According to r²SCAN, interstitial H in amorphous In-Ga oxide (In:Ga = 1:1) (charge +1, as a hydroxyl whose O is bonded to In at 2.07 Å, In at 2.18 Å, with the next O 1.78 Å from H) (remark: a learned potential made the glass; this method's wavenumbers just missed their lab check) has a calculated harmonic O-H stretch frequency of 3386 1/cm, an oxygen–hydrogen bond length of 0.981 Å and a Bader charge of H of 0.61 e. At the r²SCAN level, interstitial H in amorphous InGaZnO4 of low density (5.24 g/cm³) (charge -1, as a hydroxyl whose O is bonded to Zn at 1.96 Å, Zn at 2.16 Å, In at 2.22 Å, with the next O 1.96 Å from H) (remark: a learned potential made the glass; this method's wavenumbers just missed their lab check) shows a calculated harmonic O-H stretch frequency of 3402 1/cm, an oxygen–hydrogen bond length of 0.985 Å and a Bader charge of H of 0.62 e. According to r²SCAN, H interstitial in amorphous In-Ga-Zn-O (In:Ga:Zn = 1:2:1) (charge +1 (hydroxyl), O–In bond lengths 2.16, 2.27 and 2.57 Å, H to next O 2.43 Å) (remark: a learned potential made the glass; this method's wavenumbers just missed their lab check) has a calculated harmonic O-H stretch frequency of 3644 1/cm, an oxygen–hydrogen bond length of 0.972 Å and a Bader charge of H of 0.60 e. At the r²SCAN level, H interstitial in amorphous In-Ga-Zn-O (In:Ga:Zn = 3:2:1) (in charge state -1, bonded as H–O(In)2 with O–In distances 2.04, 2.16 Å, next O 1.76 Å from H) (remark: a learned potential made the glass; this method's wavenumbers just missed their lab check) shows a calculated harmonic O-H stretch frequency of 3319 1/cm, an oxygen–hydrogen bond length of 0.984 Å and a Bader charge of H of 0.62 e. At the r²SCAN level, H interstitial in amorphous In-Ga-Zn-O (In:Ga:Zn = 5:1:6) (charge +1 (hydroxyl), O–Zn bond lengths 1.99, 2.08 and 2.14 Å, H to next O 1.75 Å) (remark: a learned potential made the glass; this method's wavenumbers just missed their lab check) shows a calculated harmonic O-H stretch frequency of 3102 1/cm, an oxygen–hydrogen bond length of 0.998 Å and a Bader charge of H of 0.62 e. According to r²SCAN, H interstitial in amorphous In-Ga-Zn-O (In:Ga:Zn = 2:3:1) (hydroxyl form, q = -1, O bound to Ga/In at 1.84/2.13 Å, next-closest O to H 1.49 Å away) (remark: a learned potential made the glass; this method's wavenumbers just missed their lab check) has a calculated harmonic O-H stretch frequency of 2515 1/cm, an oxygen–hydrogen bond length of 1.029 Å and a Bader charge of H of 0.62 e. At the r²SCAN level, interstitial H in amorphous In-Ga-Zn oxide (In:Ga:Zn = 3:1:2) (charge -1, as a hydroxyl whose O is bonded to Zn at 2.05 Å, In at 2.39 Å, In at 2.64 Å, with the next O 1.9 Å from H) (remark: a learned potential made the glass; this method's wavenumbers just missed their lab check) shows a calculated harmonic O-H stretch frequency of 3478 1/cm, an oxygen–hydrogen bond length of 0.977 Å and a Bader charge of H of 0.55 e. According to r²SCAN, hydrogen interstitial defect in a-Ga-Zn-O, Ga/Zn = 1/1 (charge +1 (hydroxyl), O–Zn bond lengths 1.92, 2.11 and 2.21 Å, H to next O 2.14 Å) (remark: a learned potential made the glass; this method's wavenumbers just missed their lab check) has a calculated harmonic O-H stretch frequency of 3548 1/cm, an oxygen–hydrogen bond length of 0.976 Å and a Bader charge of H of 0.58 e. According to r²SCAN, interstitial H in amorphous In-Ga-Zn oxide (In:Ga:Zn = 3:1:1) (charge +1, as a hydroxyl whose O is bonded to In at 2.23 Å, In at 2.24 Å, Zn at 2.34 Å, with the next O 1.88 Å from H) (remark: a learned potential made the glass; this method's wavenumbers just missed their lab check) has a calculated harmonic O-H stretch frequency of 3550 1/cm, an oxygen–hydrogen bond length of 0.974 Å and a Bader charge of H of 0.57 e. According to r²SCAN, interstitial H in amorphous In-Ga-Zn oxide (In:Ga:Zn = 4:1:1) (charge -1, as a hydroxyl whose O is bonded to In at 2.20 Å, In at 2.32 Å, with the next O 1.81 Å from H) (remark: a learned potential made the glass; this method's wavenumbers just missed their lab check) has a calculated harmonic O-H stretch frequency of 3423 1/cm, an oxygen–hydrogen bond length of 0.980 Å and a Bader charge of H of 0.58 e. According to r²SCAN, hydrogen interstitial defect in a-In-Zn-O, In/Zn = 2/1 (q = +1, H attached to an O that binds Zn at 2.12 Å, In at 2.13 Å and In at 2.25 Å, with the second-nearest O 1.52 Å from H) (remark: a learned potential made the glass; this method's wavenumbers just missed their lab check) has a calculated harmonic O-H stretch frequency of 2585 1/cm, an oxygen–hydrogen bond length of 1.023 Å and a Bader charge of H of 0.64 e. At the r²SCAN level, interstitial H in amorphous In-Zn oxide (In:Zn = 1:1) (charge +1, as a hydroxyl whose O is bonded to In at 2.15 Å, In at 2.24 Å, In at 2.36 Å, with the next O 1.36 Å from H) (remark: a learned potential made the glass; this method's wavenumbers just missed their lab check) shows a calculated harmonic O-H stretch frequency of 1907 1/cm, an oxygen–hydrogen bond length of 1.065 Å and a Bader charge of H of 0.63 e. At the r²SCAN level, hydrogen interstitial defect in a-Ga-Zn-O, Ga/Zn = 1/2 (q = +1, H attached to an O that binds Ga at 1.92 Å, Zn at 2.08 Å and Zn at 2.22 Å, with the second-nearest O 2.52 Å from H) (remark: a learned potential made the glass; this method's wavenumbers just missed their lab check) shows a calculated harmonic O-H stretch frequency of 3679 1/cm, an oxygen–hydrogen bond length of 0.970 Å and a Bader charge of H of 0.59 e. According to r²SCAN, interstitial H in amorphous In-Ga oxide (In:Ga = 2:1) (charge +1, as a hydroxyl whose O is bonded to Ga at 1.91 Å, Ga at 2.08 Å, In at 2.52 Å, with the next O 1.81 Å from H) (remark: a learned potential made the glass; this method's wavenumbers just missed their lab check) has a calculated harmonic O-H stretch frequency of 3450 1/cm, an oxygen–hydrogen bond length of 0.978 Å and a Bader charge of H of 0.59 e. According to r²SCAN, hydrogen interstitial defect in a-In-Ga-O, In/Ga = 1/2 (charge state q = -1, hydroxyl with r(O–Ga) = 1.97, 1.98 Å, r(O–In) = 2.42 Å and r(H···O) = 1.75 Å to the next O) (remark: a learned potential made the glass; this method's wavenumbers just missed their lab check) has a calculated harmonic O-H stretch frequency of 3101 1/cm, an oxygen–hydrogen bond length of 0.998 Å and a Bader charge of H of 0.62 e. According to r²SCAN, H interstitial in amorphous In-Ga-Zn-O (In:Ga:Zn = 1:3:6) (charge state q = -1, hydroxyl with r(O–Zn) = 1.99, 2.00 Å, r(O–Ga) = 2.21 Å and r(H···O) = 1.62 Å to the next O) (remark: a learned potential made the glass; this method's wavenumbers just missed their lab check) has a calculated harmonic O-H stretch frequency of 3182 1/cm, an oxygen–hydrogen bond length of 0.989 Å and a Bader charge of H of 0.61 e. According to r²SCAN, H interstitial in amorphous In-Ga-Zn-O (In:Ga:Zn = 1:3:2) (q = +1, H attached to an O that binds Ga at 2.16 Å, In at 2.23 Å and In at 2.41 Å, with the second-nearest O 1.74 Å from H) (remark: a learned potential made the glass; this method's wavenumbers just missed their lab check) has a calculated harmonic O-H stretch frequency of 3049 1/cm, an oxygen–hydrogen bond length of 1.001 Å and a Bader charge of H of 0.62 e. At the r²SCAN level, H interstitial in amorphous In-Ga-Zn-O (In:Ga:Zn = 10:1:1) (in charge state -1, bonded as H–O(In)2 with O–In distances 2.08, 2.21 Å, next O 1.83 Å from H) (remark: a learned potential made the glass; this method's wavenumbers just missed their lab check) shows a calculated harmonic O-H stretch frequency of 3366 1/cm, an oxygen–hydrogen bond length of 0.983 Å and a Bader charge of H of 0.60 e. At the r²SCAN level, H interstitial in amorphous In-Ga-Zn-O (In:Ga:Zn = 1:1:4) (hydroxyl form, q = +1, O bound to Zn/In at 2.07/2.22 Å, next-closest O to H 1.59 Å away) (remark: a learned potential made the glass; this method's wavenumbers just missed their lab check) shows a calculated harmonic O-H stretch frequency of 3030 1/cm, an oxygen–hydrogen bond length of 0.998 Å and a Bader charge of H of 0.61 e. According to r²SCAN, H interstitial in amorphous In-Ga-Zn-O (In:Ga:Zn = 1:4:1) (hydroxyl form, q = +1, O bound to Ga/In at 1.93/2.21 Å, next-closest O to H 2.26 Å away) (remark: a learned potential made the glass; this method's wavenumbers just missed their lab check) has a calculated harmonic O-H stretch frequency of 3597 1/cm, an oxygen–hydrogen bond length of 0.974 Å and a Bader charge of H of 0.60 e. At the r²SCAN level, interstitial H in amorphous In2O3 (charge +1, as a hydroxyl whose O is bonded to In at 2.18 Å, In at 2.23 Å, In at 2.36 Å, with the next O 2.04 Å from H) (remark: a learned potential made the glass; this method's wavenumbers just missed their lab check) shows a calculated harmonic O-H stretch frequency of 3396 1/cm, an oxygen–hydrogen bond length of 0.984 Å and a Bader charge of H of 0.60 e. According to r²SCAN, interstitial H in amorphous Ga-Zn oxide (Ga:Zn = 2:1) (charge -1, as a hydroxyl whose O is bonded to Ga at 1.89 Å, Zn at 2.03 Å, Zn at 2.35 Å, with the next O 1.71 Å from H) (remark: a learned potential made the glass; this method's wavenumbers just missed their lab check) has a calculated harmonic O-H stretch frequency of 2996 1/cm, an oxygen–hydrogen bond length of 1.002 Å and a Bader charge of H of 0.63 e. According to r²SCAN, H interstitial in amorphous In-Ga-Zn-O (In:Ga:Zn = 1:1:2) (charge state q = +1, hydroxyl with r(O–Zn) = 2.01, 2.08 Å, r(O–In) = 2.36 Å and r(H···O) = 2.63 Å to the next O) (remark: a learned potential made the glass; this method's wavenumbers just missed their lab check) has a calculated harmonic O-H stretch frequency of 3682 1/cm, an oxygen–hydrogen bond length of 0.970 Å and a Bader charge of H of 0.58 e. According to r²SCAN, interstitial H in amorphous In-Ga-Sn-Zn oxide (In:Ga:Sn:Zn = 2:1:1:2) (q = +1, H attached to an O that binds Zn at 1.91 Å, In at 2.29 Å and In at 2.36 Å, with the second-nearest O 1.82 Å from H) (remark: a learned potential made the glass; this method's wavenumbers just missed their lab check) has a calculated harmonic O-H stretch frequency of 3285 1/cm, an oxygen–hydrogen bond length of 0.986 Å and a Bader charge of H of 0.61 e. According to r²SCAN, hydrogen interstitial defect in a-In-Ga-O, In/Ga = 3/1 (charge +1 (hydroxyl), O–In bond lengths 2.29, 2.40 and 2.44 Å, H to next O 1.97 Å) (remark: a learned potential made the glass; this method's wavenumbers just missed their lab check) has a calculated harmonic O-H stretch frequency of 3441 1/cm, an oxygen–hydrogen bond length of 0.981 Å and a Bader charge of H of 0.59 e. At the r²SCAN level, hydrogen interstitial defect in a-In-Ga-O, In/Ga = 1/5 (in charge state +1, bonded as H–O(Ga)2 with O–Ga distances 1.89, 2.03 Å, next O 2.07 Å from H) (remark: a learned potential made the glass; this method's wavenumbers just missed their lab check) shows a calculated harmonic O-H stretch frequency of 3563 1/cm, an oxygen–hydrogen bond length of 0.974 Å and a Bader charge of H of 0.59 e. According to r²SCAN, interstitial H in amorphous In-Zn oxide (In:Zn = 1:2) (charge +1, as a hydroxyl whose O is bonded to Zn at 2.05 Å, Zn at 2.12 Å, In at 2.25 Å, with the next O 2.17 Å from H) (remark: a learned potential made the glass; this method's wavenumbers just missed their lab check) has a calculated harmonic O-H stretch frequency of 3653 1/cm, an oxygen–hydrogen bond length of 0.971 Å and a Bader charge of H of 0.57 e. At the r²SCAN level, interstitial H in amorphous In-Zn oxide (In:Zn = 1:5) (charge -1, as a hydroxyl whose O is bonded to Zn at 2.01 Å, Zn at 2.10 Å, Zn at 2.11 Å, with the next O 2.19 Å from H) (remark: a learned potential made the glass; this method's wavenumbers just missed their lab check) shows a calculated harmonic O-H stretch frequency of 3595 1/cm, an oxygen–hydrogen bond length of 0.974 Å and a Bader charge of H of 0.58 e. At the r²SCAN level, H interstitial in amorphous In-Ga-Zn-O (In:Ga:Zn = 2:1:3) (+1 charge state, hydroxyl O coordinated to Zn (2.02 Å), In (2.17 Å) and Zn (2.18 Å), H 1.82 Å from its second-nearest O) (remark: a learned potential made the glass; this method's wavenumbers just missed their lab check) shows a calculated harmonic O-H stretch frequency of 3399 1/cm, an oxygen–hydrogen bond length of 0.981 Å and a Bader charge of H of 0.59 e. According to r²SCAN, H interstitial in amorphous In-Ga-Zn-O (In:Ga:Zn = 2:1:2) (hydroxyl form, q = -1, O bound to Zn/In at 2.01/2.25 Å, next-closest O to H 1.81 Å away) (remark: a learned potential made the glass; this method's wavenumbers just missed their lab check) has a calculated harmonic O-H stretch frequency of 3396 1/cm, an oxygen–hydrogen bond length of 0.981 Å and a Bader charge of H of 0.59 e. According to r²SCAN, H interstitial in amorphous In-Ga-Zn-O (In:Ga:Zn = 2:1:1) (q = +1, H attached to an O that binds Zn at 2.06 Å, In at 2.23 Å and In at 2.42 Å, with the second-nearest O 2.18 Å from H) (remark: a learned potential made the glass; this method's wavenumbers just missed their lab check) has a calculated harmonic O-H stretch frequency of 3511 1/cm, an oxygen–hydrogen bond length of 0.978 Å and a Bader charge of H of 0.60 e. According to r²SCAN, hydrogen interstitial defect in a-In-W-O, In/W = 5/1 (charge -1 (hydroxyl), O–In bond lengths 2.19, 2.21 and 2.32 Å, H to next O 1.83 Å) (remark: a learned potential made the glass; this method's wavenumbers just missed their lab check) has a calculated harmonic O-H stretch frequency of 3397 1/cm, an oxygen–hydrogen bond length of 0.983 Å and a Bader charge of H of 0.62 e.